Simulation summary

r2SCAN+U shifted to the HSE06 gap predicts that monoclinic Fe₂SrO₄ [P2₁/c] has a refractive index n at 12° from [100] (λ = 589 nm) of 1.99, a refractive index along the b axis at 589 nm of 2.00 and a principal index of refraction at λ = 589 nm with vibration direction 53° from c of 2.00.
r2SCAN+rVV10 shifted to the HSE06 gap predicts that monoclinic SnCdAg₂S₄ [Pc] has a refractive index along the b axis at 589 nm of 2.67, a principal index of refraction at λ = 589 nm with vibration direction 29° from c of 2.69 and a refractive index n at 11° from [100] (λ = 589 nm) of 2.74.
r2SCAN+rVV10 shifted to the HSE06 gap predicts that monoclinic ThNa₂Te₃ [C2/m] has an index of refraction at 589 nm for light polarized perpendicular to the ab-plane of 2.79, a refractive index along the b axis at 589 nm of 2.97 and a n_a(589 nm) of 2.99.
r2SCAN shifted to the HSE06 gap predicts that beta-molybdenum trioxide [P2₁/c] has a refractive index along the b axis at 589 nm of 2.29, a refractive index n at 12° from [100] (λ = 589 nm) of 2.52 and a principal index of refraction at λ = 589 nm with vibration direction 10° from c of 2.57. In experiments on MoO3 (Pnma), the refractive index is 2.3.
r2SCAN shifted to the HSE06 gap gives rhombohedral Rb₂PbSe₂O₈ [R-3m] a refractive index at 589 nm (E ⊥ c) of 1.81 and a c-axis refractive index at 589 nm of 1.82.
r2SCAN+rVV10 shifted to the HSE06 gap predicts that monoclinic HoCe₂K₃S₆ [C2/m] has an index of refraction at 589 nm for light polarized perpendicular to the ab-plane of 1.99, a n_a(589 nm) of 2.10 and a refractive index along the b axis at 589 nm of 2.10.
r2SCAN+rVV10 shifted to the HSE06 gap gives triclinic C₂₀H₁₆Cl₆N₄O₄ [P-1] a refractive index n at 27° from [100] (λ = 589 nm) of 1.38, a principal index of refraction at λ = 589 nm with vibration direction 25° from c of 1.97 and an index of refraction at 589 nm along a principal axis tilted 21° from b of 2.54.
r2SCAN+rVV10 shifted to the HSE06 gap predicts that triclinic C₁₇H₁₄N₂O₃ [P-1] has an index of refraction at 589 nm along a principal axis tilted 19° from b of 1.68, a principal index of refraction at λ = 589 nm with vibration direction 19° from c of 1.88 and a refractive index n at 30° from [100] (λ = 589 nm) of 2.10.
r2SCAN+U shifted to the HSE06 gap gives tetragonal VTlRb₂OF₅ [I4mm] a refractive index at 589 nm (E ⊥ c) of 1.61 and a c-axis refractive index at 589 nm of 1.75.
r2SCAN+rVV10 shifted to the HSE06 gap gives CaSc2Po4 [P2/m] a principal index of refraction at λ = 589 nm with vibration direction 41° from c of 3.65, a refractive index n at 24° from [100] (λ = 589 nm) of 4.08 and a refractive index along the b axis at 589 nm of 4.20.
r2SCAN+U shifted to the HSE06 gap predicts that rhombohedral Ni₅Sr₆O₁₅ [R32] has a refractive index at 589 nm (E ⊥ c) of 2.41 and a c-axis refractive index at 589 nm of 2.67.
r2SCAN+U shifted to the HSE06 gap gives tetragonal FeBaRb₂O₄ [I-4] a refractive index at 589 nm (E ⊥ c) of 2.02 and a c-axis refractive index at 589 nm of 1.78.
r2SCAN+U shifted to the HSE06 gap gives monoclinic FeCoF₄ [P2₁/c] a refractive index along the b axis at 589 nm of 1.55, a refractive index n at 32° from [100] (λ = 589 nm) of 1.56 and a principal index of refraction at λ = 589 nm with vibration direction 53° from c of 1.56.
r2SCAN+rVV10 shifted to the HSE06 gap predicts that orthorhombic Ag₂Rb₂GeSe₄ [Fddd] has a n_a(589 nm) of 2.54, a refractive index along the b axis at 589 nm of 2.50 and a c-axis refractive index at 589 nm of 2.67.
r2SCAN+U shifted to the HSE06 gap gives monoclinic Co₃Hg₂CeF₁₂ [C2/m] a principal index of refraction at λ = 589 nm with vibration direction 4° from c of 1.55, an index of refraction at 589 nm along a principal axis tilted 3° from b of 1.71 and a n(589 nm) nearly ⊥ bc of 2.37.
r2SCAN+rVV10 shifted to the HSE06 gap predicts that monoclinic RhTeCl [C2/m] has a refractive index n at 55° from [100] (λ = 589 nm) of 3.42, a refractive index along the b axis at 589 nm of 3.91 and a principal index of refraction at λ = 589 nm with vibration direction 26° from c of 4.50.